DFT results

formula, space group, case, theory, remark, surface energy σ [J m-2]
Fe3Ga4Si, P-1, (100) surface plane, DFT-r2SCAN, -, 1.10
BaCd11, I41/amd, (210) surface plane, DFT-r2SCAN, -, 0.68
Ti3Ge, I-4, (101) surface plane, DFT (LDA), -, 2.21
Na3W2N5, I41, (101) surface, DFT-r2SCAN, -, 0.93
MgSnSb2, I-42d, (112) surface plane, DFT-r2SCAN, -, 0.48
ScMg3, Pm-3m, (111) surface, DFT-r2SCAN, -, 0.92
Ag2ZnSiSe4, Pc, (011) surface plane, r²SCAN+rVV10, -, 0.36
SrBi3, Pm-3m, (211) surface plane, DFT-PBEsol, -, 0.54
Cs2SnSe3, C2/m, (11-1) surface plane, r²SCAN+rVV10, -, 0.19
Li3GdSb2, P-3m1, (0001) surface plane, DFT-r2SCAN, may be polar, 0.67
TmAuAl2, Cmcm, (041) surface plane, DFT-r2SCAN, -, 1.42
Fe4Co5, I4/mmm, (110) surface plane, DFT-r2SCAN, -, 2.69
NbRu2Be, Fm-3m, (110) surface, DFT-r2SCAN, -, 2.52
Li4Pd3Ga, Im-3m, (411) surface plane, DFT-r2SCAN, -, 0.83
Th3Ni3As4, I-43d, "(211) surface plane, spin polarisation off", DFT-r2SCAN, may be polar, 1.51
CuAu8, I4/mmm, (211) surface plane, DFT-r2SCAN, -, 1.05
CaSmAlO4, I4mm, (001) surface, DFT-r2SCAN, may be polar, 1.45
Pd4Te, Fdd2, (131) surface, DFT-r2SCAN, -, 1.06
Ni2V4O9, P-3c1, (10-14) surface plane, r²SCAN+rVV10, -, 1.40
BaMn2Fe4O11, P63/mmc, (10-11) surface plane, r²SCAN+U, may be polar, 1.27
Ta2Si, Fddd, (100) surface, DFT-r2SCAN, -, 2.74
NbAs, I41md, (112) surface plane, DFT-r2SCAN, -, 1.92
PtCu2Zn, P4/mmm, (212) surface plane, DFT-r2SCAN, -, 1.71
La3Ni3Sn4, I-43d, "(321) surface plane, spin polarisation off", DFT-r2SCAN, -, 0.96
Tl2ZnSnSe4, I-42m, (110) surface plane, DFT-r2SCAN, -, 0.15
KMoN2, I-42d, (101) surface plane, DFT-r2SCAN, perhaps lowered by a distortion, 0.53
YScS2, R-3m, (10-14) surface plane, r²SCAN+rVV10, -, 0.80
MnZrO3, R3c, (11-23) surface plane, r²SCAN+U, may be polar, 1.61
Sc2PdAg, Fm-3m, (110) surface plane, DFT-r2SCAN, -, 1.23
Th3Ga2, P4/mbm, (201) surface, DFT-r2SCAN, -, 1.14
Mo7SF48, Im-3m, (100) surface plane, r²SCAN+rVV10, -, 0.04
ScPdGa, Pnma, (101) surface, DFT-PBEsol, -, 1.37